DFT results

Task: estimate the r²SCANh+SOC result for BiFrF6 (No. 148).
Answer: computed VBM–CBM gap 4.58 eV

Task: estimate the r²SCAN result for MnAu5 (P-62m) (at 9 GPa).
Answer: volume per atom 16.3 Å³ per atom

Q: What does PBEsol give for AuMnSc2C (No. 123) (under an applied pressure of 2 GPa) (remark: not the ground state)?
A: The volume per atom is 14.7 Å³ per atom.

Q: What does PBEsol give for GaAg3 (No. 187)?
A: The volume per atom is 16.5 Å³ per atom.

Q: What does GW (G₀W₀@HSE06) give for Al3GaTe6 (P1)?
A: The computed VBM–CBM gap is 1.51 eV.

Q: What does LDA give for Ga3In2P2As3 (No. 44) (+1% (001) biaxial strain) (remark: doubtful: the gap is so narrow that the bands may be crossed or inverted)?
A: The computed lowest direct bandgap is 0.063 eV.

Task: estimate the EAM (force field) result for Al2Pd (No. 225) (under +2.25% shear between [110] and [001]) (remark: without LO-TO splitting).
Answer: highest phonon wavenumber at q = 0 (without LO–TO splitting) 216 cm^-1

Task: estimate the HSE06 result for PbSi4C4Sn (No. 156).
Answer: volume per atom 14.5 Å³ per atom